| Compound | System | Theory | Theoretical smallest direct gap [eV] | lab value |
|---|---|---|---|---|
| paraelectric lithium metaniobate | +1.5% (11-20) biaxial strain, out-of-plane dimension fixed | PBE0@PBE | 5.115 | unstrained LiNbO3 (R3c): smallest direct gap 4.3 eV (single crystal, 298 K, direct transition) |